{"formula": "amorphous In-Ga mixed oxide with a molar In-to-Ga ratio of 3:1", "case": "O atom (neighbours Ga at 1.81 Å (which has 4 O), In at 2.12 Å (5 O), In at 2.16 Å (5 O); 3.39 Å from the defect) at an O vacancy (charge 0; the missing O was bonded to 4 In; nearest metals In at 1.9 Å, In at 2.1 Å, In at 2.3 Å, In at 3.0 Å and Ga at 3.2 Å), broadening of 1 eV, energy axis shifted so the ZnO peak matches experiment", "xc": "LAK with a full core hole on r2SCAN geometries", "remark": "such values missed their lab check; a learned potential made the glass; it may ionize in a larger cell", "O K-edge absorption onset at a cross section of 0.25 Mb [eV]": 531.84, "center of mass of the O K-edge XAS spectrum between 528 and 548 eV [eV]": 538.52, "location of the 1st of 2 maxima in the O K-edge absorption cross-section [eV]": 534.4, "O K-edge absorption peak energy (2nd of 2 peaks) [eV]": 536.4}
{"formula": "InGaZnO4 with an amorphous structure", "case": "O atom (neighbours Ga at 1.91 Å (which has 4 O), Zn at 2.02 Å (4 O), In at 2.04 Å (5 O), In at 2.41 Å (6 O)), quenched, defect-free, sample ID 3, 1 eV broadening applied, energy calibrant: measured ZnO peak", "xc": "r2SCAN with half a core hole", "remark": "such values missed their lab check; a learned potential made the glass", "O K-edge absorption onset at a cross section of 0.25 Mb [eV]": 531.77, "center of mass of the O K-edge XAS spectrum between 528 and 548 eV [eV]": 538.76, "location of the 1st of 4 maxima in the O K-edge absorption cross-section [eV]": 533.7, "O K-edge absorption peak energy (2nd of 4 peaks) [eV]": 535.5, "energy of the 3rd of 4 absorption maxima at the oxygen K edge [eV]": 537.6, "O K-edge XAS peak position (4th of 4 peaks) [eV]": 539.6}
{"formula": "In2O3 with an amorphous structure", "case": "O atom (neighbours In at 2.08 Å (which has 6 O), In at 2.15 Å (5 O), In at 2.16 Å (5 O), In at 2.26 Å (6 O)), quenched, defect-free, sample ID 1, 1 eV broadening applied, energy calibrant: measured ZnO peak", "xc": "LAK with a full core hole on r2SCAN geometries", "remark": "such values missed their lab check; a learned potential made the glass", "O K-edge absorption onset at a cross section of 0.25 Mb [eV]": 531.77, "center of mass of the O K-edge XAS spectrum between 528 and 548 eV [eV]": 538.38, "location of the 1st of 2 maxima in the O K-edge absorption cross-section [eV]": 533.6, "O K-edge absorption peak energy (2nd of 2 peaks) [eV]": 538.2}
{"formula": "a-In–Ga–Zn–O with cation ratio In:Ga:Zn = 2:1:1", "case": "O atom (neighbours Zn at 1.98 Å (which has 4 O), In at 2.06 Å (5 O), In at 2.09 Å (6 O)), quenched, defect-free, sample ID 2, 1 eV broadening applied, energy calibrant: measured ZnO peak", "xc": "r2SCAN with half a core hole", "remark": "such values missed their lab check; a learned potential made the glass", "O K-edge absorption onset at a cross section of 0.25 Mb [eV]": 531.32, "center of mass of the O K-edge XAS spectrum between 528 and 548 eV [eV]": 538.18, "location of the 1st of 4 maxima in the O K-edge absorption cross-section [eV]": 533.6, "O K-edge absorption peak energy (2nd of 4 peaks) [eV]": 535.1, "energy of the 3rd of 4 absorption maxima at the oxygen K edge [eV]": 537.5, "O K-edge XAS peak position (4th of 4 peaks) [eV]": 542.7}